Simulation summary

r2SCAN predicts that MnPd2O6 [Pnnm] has a magnetic moment of 0.00 μB per atom.
r2SCAN+rVV10 predicts that BaSrMnS3 [Pnma] has a magnetic moment of 0.00 μB per atom.
r2SCAN gives Ba3F8 [Cm] a magnetic moment of 0.18 μB per atom.
r2SCAN predicts that Ba2Rh3IrO12 [R3m] has a magnetic moment of 0.21 μB per atom.
r2SCAN predicts that Zr3Cr8Al [P1] has a magnetic moment of 0.00 μB per atom.
r2SCAN gives AgCuAlF6 [P-31c] a magnetic moment of 0.00 μB per atom.
r2SCAN gives VMoCr2 [P4/mmm] a magnetic moment of 0.16 μB per atom.
r2SCAN gives MgNiN [P4/mmm] a magnetic moment of 0.00 μB per atom.
r2SCAN+U gives manganic sulfate (Mn2(SO4)3) [P21/c] a magnetic moment of 0.47 μB per atom.
r2SCAN+rVV10 gives RbAg2ReBr8 [P-1] a magnetic moment of 0.00 μB per atom.
r2SCAN gives Li2Lu3Ge3 [Cmcm] a magnetic moment of 0.11 μB per atom.
r2SCAN gives Ni5Pd [Cmmm] a magnetic moment of 0.69 μB per atom.
r2SCAN+U gives Bi2MnF12 [P1] a magnetic moment of 0.20 μB per atom.
r2SCAN predicts that Cu2(AsO4)Cl [P21/m] has a magnetic moment of 0.00 μB per atom.
r2SCAN predicts that Ti2Fe2CoRhAl2 [P-4m2] has a magnetic moment of 0.00 μB per atom.
r2SCAN gives Zr2Cr2Mn15 [Cm] a magnetic moment of 0.00 μB per atom.
r2SCAN predicts that Tl2Ra2Cu2HgO8 [I4mm] has a magnetic moment of 0.00 μB per atom.
r2SCAN predicts that Li4Np3VSe8 [R-3m] has a magnetic moment of 0.88 μB per atom.
r2SCAN predicts that EuGe2O5 [C2/c] has a magnetic moment of 0.86 μB per atom.
r2SCAN+U predicts that SrNiP2O7 [P21/c] has a magnetic moment of 0.00 μB per atom.
r2SCAN predicts that SrCa2 [P-3m1] has a magnetic moment of 0.17 μB per atom.
r2SCAN gives Sr5Sn2 [Ibam] a magnetic moment of 0.00 μB per atom.
r2SCAN gives La3Y2In3 [Immm] a magnetic moment of 0.00 μB per atom.
r2SCAN+rVV10 predicts that Rb2PaI5Br [I4mm] has a magnetic moment of 0.00 μB per atom.
r2SCAN predicts that EuTiF6 [Fm-3m] has a magnetic moment of 0.88 μB per atom.
r2SCAN+rVV10 predicts that K2CrNp2Se6 [C2/m] has a magnetic moment of 0.91 μB per atom.
r2SCAN predicts that Ra2ScNpO6 [Fm-3m] has a magnetic moment of 0.00 μB per atom.
r2SCAN predicts that RhPt6Ga [Fmmm] has a magnetic moment of 0.10 μB per atom.
r2SCAN+U+rVV10 predicts that IrVI6 [P-31m] has a magnetic moment of 0.00 μB per atom.
r2SCAN gives V6MnGa [Amm2] a magnetic moment of 0.01 μB per atom.
r2SCAN predicts that PtIrO4 [Cmmm] has a magnetic moment of 0.00 μB per atom.
r2SCAN predicts that Na3UNp2S6 [C2/m] has a magnetic moment of 0.00 μB per atom.